{"formula": "Ti2SnPtSe8 (titanium tin platinum selenide)", "sg": "C2/m", "case": "2D slab, 1L", "xc": "r²SCAN+D3(BJ)", "theoretical minimum direct band gap [eV]": 0.529}
{"formula": "ZrTaCoSi2 (zirconium tantalum cobalt silicide)", "sg": "I-4m2", "case": "(100) slab, thickness t = 3.8 Å", "xc": "HSE06 hybrid DFT", "theoretical energy band gap [eV]": 0.0}
{"formula": "K2SrCd2O4 (potassium strontium cadmium oxide)", "sg": "C2/m", "xc": "HISS", "theoretical minimum direct band gap [eV]": 3.391}
{"formula": "Sr-La compound SrLa2", "case": "(110) thin film, about 8 Å thick, with calcium in place of the outermost strontium", "xc": "HSE06 hybrid DFT", "DOS near E_F (about ±0.2 eV) [states/eV per atom]": 1.117}
{"formula": "Sr-Zn-Ga-Sn compound Sr2Zn4GaSn3", "sg": "P-4m2", "case": "V_{Sr} (q = 0), 30-atom cell, chemical potentials of the pure elements", "xc": "TM", "remark": "doubtful: it includes the strain energy of another functional's geometry", "E_form [eV]": 3.3}
{"formula": "Pd6SnSb2 (palladium tin antimonide)", "sg": "P-62m", "case": "(10-10) slab, thickness t = 19.3 Å", "xc": "MS-PBEl", "vacuum work function [eV]": 4.5}
{"formula": "La2InGe (lanthanum indium germanide)", "sg": "Amm2", "case": "(010) slab, thickness t = 6.9 Å", "xc": "HSEsol", "theoretical energy band gap [eV]": 0.0}
{"formula": "KHI2", "sg": "I4/mcm", "xc": "DFT-LDA", "elastic stiffness constant C13 [GPa]": 10.17, "elastic stiffness constant C33 [GPa]": 17.31, "elastic stiffness constant C44 [GPa]": 3.65, "Poisson's ratio (Voigt–Reuss–Hill average)": 0.319, "polycrystalline P-wave velocity [km/s]": 2.522, "speed of sound (shear waves, polycrystal) [km/s]": 1.300}
{"formula": "Co8Al", "sg": "I4/mmm", "xc": "r²SCAN+rVV10", "total magnetic moment per atom [μ_B/atom]": 1.5}
{"formula": "InGa2Al3Sb4P2", "sg": "P1", "xc": "PET-OMAD-S+D3(BJ) (machine-learned potential)", "bulk modulus B_0 [GPa]": 60}
{"formula": "ordered Ba0.25Sr0.75O", "sg": "Amm2", "xc": "r2SCAN meta-GGA", "remark": "doubtful: the cell and its end members may not have kept one structure", "ΔE_mix vs. P42/mnm BaO and P42/mnm SrO [meV per atom]": 8.011}
{"formula": "PtAu2Zn", "sg": "P4mm", "case": "Al substituting for Zn, 25% Al", "xc": "r2SCAN meta-GGA", "unit-cell parameter a [Å]": 2.878, "lattice parameter c [Å]": 7.698, "avg. dopant–NN distance (12 neighbors) [Å]": 2.741, "volume change per atom [%]": 0.220}
{"formula": "CsRbPdSe2 (cesium rubidium palladium selenide)", "sg": "Imm2", "case": "(010) slab, thickness t = 15.2 Å", "xc": "HSE12", "theoretical energy band gap [eV]": 1.7}
{"formula": "Ca2RuH6 (calcium ruthenium hydride)", "sg": "Fm-3m", "case": "(111) slab, thickness t = 16.4 Å", "xc": "r2SCAN meta-GGA", "E_surf [J/m^2]": 0.6}
{"formula": "Au4InBiSb2", "sg": "I4/mmm", "xc": "HSEsol", "DOS near E_F (about ±0.4 eV) [states/eV per atom]": 0.401}
{"formula": "Zr-V-Co-Cu compound Zr2VCo2Cu", "sg": "C2/m", "xc": "MVS", "DOS near E_F (about ±0.4 eV) [states/eV per atom]": 1.041}